the gas-phase reaction Ti(OtBu)4 + SiH4 → TiH(OtBu)3 + SiH3(OtBu) was studied in PBE0-D3(BJ) (remark: not checked against measurements), where its reaction enthalpy change, ΔH<sub>rxn</sub> (298 K) equals 77.8 kJ mol⁻¹ and its ΔS of reaction at T = 298 K and p = 1 bar equals 37 J/(mol K).

AlH<sub>3</sub>Br adspecies on the Al termination of Al<sub>3</sub>Ti(110) was studied in rev-vdW-DF2 (remark: this method missed its lab check; some starts fell apart, so it may be short-lived), where its energy of formation from Al(s), HBr(g) and H<sub>2</sub>(g) equals -2.18 eV.

TiO<sub>2</sub> in its anatase form (-0.5% biaxially strained (112) film, C2/c structure, axes as in the parent anatase cell, taking a ≤ b) was studied in PBEsol on r2SCAN+rVV10 geometries (remark: not checked against measurements), where its mean Born effective charge Z*<sub>aa</sub> of Ti equals 6.57 e, its mean Ti BEC along b equals 6.57 e, its avg. Ti Born effective charge (BEC, cc component) equals 5.73 e, its mean Born effective charge Z*<sub>aa</sub> of O equals -3.28 e, its mean O BEC along b equals -3.28 e and its avg. O Born effective charge (BEC, cc component) equals -2.86 e.

A C atom (in C8H10O2Ru; bonded to 2 H, C and Ru; one of 2 alike) of reacted tricarbonyl(2,3-dimethylbutadiene)ruthenium (split into C8H10O2Ru (on W) and CO (on W)) on bare (110)-oriented tungsten surface (at a coverage of 0.88/nm²) was studied in r2SCAN on r2SCAN+rVV10 geometries (remark: other products may be lower; a charge-transfer final state, so the main line may lie higher), where its net Bader charge of the core-ionized carbon atom, core-hole charge included equals -1.20 e and its gain in QTAIM electron population of the adsorbate due to the core hole (exaggerates the charge transfer) equals 0.88.

the gas-phase dissociative electron attachment e⁻ + Si(iPr)3 → Si(iPr)2⁻ + iPr was studied in r2SCAN-D4//ωB97X-D3(BJ) (remark: not checked against measurements), where its E<sub>th</sub> (thermochemical, 0 K) equals 1.45 eV.

The etch step (*Si)GeCl3 + Cl2(g) → *SiCl + GeCl4(g) (Cl2 breaking the last Ge-Si back bond; once the site has reacted with 2 Cl2; Ge in place of the reacting Si atom) on Si(100)-(2×1) passivated with one Cl per dimer atom (two per dimer) (periodic surface cell, 1.18 nm² in area) was studied in r2SCAN+rVV10 (remark: not checked against measurements; includes the strain of a crowded layer), where its energy change of reaction, separated reactants to products after desorption equals -3.75 eV.

Within PBEsol, randomly placed interstitial C atoms in NiAl [Pm-3m] (11.8 per 100 lattice sites, begun on the site that a DFT search chose) (remark: the interstitials may not be on their most stable site; many interstitials left their starting site; the lattice partly rebuilt itself on relaxing; a cell changed shape, which a film might not allow; not fully relaxed) is found to have a theoretical density of 5.73 g/cm³ and a volume change relative to the perfect crystal with the same number of lattice sites (uncertainty at least 0.5 percentage points) of 9.6 %.

O3 adsorbed on fluorinated β-Ga2O3(010), with 2.9 terminal F and 8.7 bridging F per nm² (coverage 0.73 per nm², intact) was studied in r2SCAN+rVV10 (remark: not checked against measurements; the surface is metastable, as it has a lower form), where its adsorbate binding energy E<sub>b</sub> (more negative = stronger binding) equals -0.85 eV.